| Formula | Space group | Method | Remark | Calculated band gap [eV] |
|---|---|---|---|---|
| monoclinic PtC8S4F12 | P2_1/c | HSE | - | 1.5 |
| hexagonal Sc2Sn3O9 | P6_3/mcm | DD-r²SCANH with spin-orbit coupling | - | 3.6 |
| tetragonal CuCd2AlS4 | I-42m | DD-r²SCANH with spin-orbit coupling | - | 2.6 |
| orthorhombic Rb2ZnTe2 | Ibam | r²SCAN | - | 2.6 |
| rhombohedral Ca8Pt7GeF48 | R-3 | r²SCAN0 | - | 6.3 |
| cubic Hf3SiO8 | P-43m | HSE | - | 6.1 |
| Sr2ErMoO6 | P21/c | r²SCAN | 4f levels left out | 0.0 |
| cubic TiGeO4 | F-43m | HSE | - | 6.2 |